Sr2Cu2Zn in No. 71, (100) face, t_film = 4.2 Å
functional: HSE06
remark: doubtful
density of electronic states g(E) within roughly 0.2 eV on either side of the Fermi level: 0.403 states/eV per atom

W2MoSiC4 in P3m1, N substituting for C (next to 3 Mo and 1 W), 1 in 16
functional: r2SCAN
density of electronic states g(E) within roughly 0.4 eV on either side of the Fermi level: 0.450 states/eV per atom

Sc6PtSe5 in No. 12
functional: r2SCAN+SOC
density of electronic states g(E) within roughly 0.4 eV on either side of the Fermi level: 0.432 states/eV per atom

Zr8CN2 in No. 12, (010) face, t_film = 11.5 Å
functional: PBEsol
surface energy σ: 2.01 J/m2

Au4In3Sb in Cm
functional: PET-OMat-S (machine-learned potential)
remark: doubtful: the cell and its end members may not have kept one structure
excess enthalpy over a mechanical mixture of P21/m AuSb and P21/m AuIn: 7.047 meV/atom

Ni8In2Bi in No. 123, neutral Ni_In, 44-atom cell, chemical potentials of the pure elements
functional: MACE-MPA-0 (machine-learned potential)
formation enthalpy: 0.60 eV

pilsenite (Bi4Te3) in No. 166, Sb_Bi (6-fold site), doped with 6.25% antimony
functional: r2SCAN
lattice constant a: 4.460 Å
lattice constant c: 43.62 Å
average of the 6 shortest interatomic distances from the doping site: 3.138 Å
ΔV/V (per-atom volumes): -0.462 %

SrCu3 in No. 166, (11-20) face, t_film = 4.2 Å
functional: N12-SX
density of electronic states g(E) within roughly 0.2 eV on either side of the Fermi level: 0.281 states/eV per atom

Ca3InN3 in Cmcm, (001) surface, 10.0 Å film
functional: r2SCAN+rVV10
ionization energy: 3.69 eV

TiAl2 in No. 59, neutral Al_Ti, 24-atom cell, Al-rich growth conditions
functional: LDA
remark: doubtful: it includes the strain energy of another functional's geometry
formation enthalpy: -0.45 eV

Ca2Ni2Ge in No. 15
functional: LDA
remark: doubtful: it includes the strain energy of another functional's geometry
enthalpy of formation: -0.46 eV/atom

Ti5Nb3C4 in No. 8, neutral B_i, 24-atom cell, chemical potentials of the pure elements
functional: MACE-MPA-0 (machine-learned potential)
formation enthalpy: -0.91 eV

Sc2Ru3Ni in No. 166
functional: PBEsol+DMFT
computed energy gap: 0.00 eV

Ba3CaFe2O9 in No. 164, neutral Ca_Ba (site 1 of 2), 30-atom cell, chemical potentials of the pure elements
functional: r2SCAN+rVV10
formation enthalpy: 0.63 eV

FeCo2NiB4 in No. 6, C_B (site 3 of 4), 1 of 16 replaced
functional: OFR2
density of electronic states g(E) within roughly 0.4 eV on either side of the Fermi level: 0.400 states/eV per atom

MgGeAs2 in I-42d, Ga substituting for Mg, 1 in 8
functional: HSE06
remark: doubtful: it includes the strain energy of another functional's geometry
substitutional energy: 1.35 eV